Simulation summary

[r2SCAN+rVV10] (2×1)-reconstructed diamond(100), dimer atoms each terminated by one H, etch step (*C)2(*CH)CH + H2O(g) → (*C)2CH(OH) + *CH2 (H2O breaking the C-C dimer bond), 1.01 nm² supercell: r(C–O) (newly formed bond, product) = 1.45 Å, r(C–H) (newly formed bond, product) = 1.07 Å